We ran r2SCAN meta-GGA on Nd2BeO4 [P2_1/c, #14] and found that its volume per atom is 12 Å³ per atom. When BaZr2CoNiBiSb2 [P3m1, #156] is calculated with r2SCAN meta-GGA, the enthalpy of formation is -0.8 eV per atom.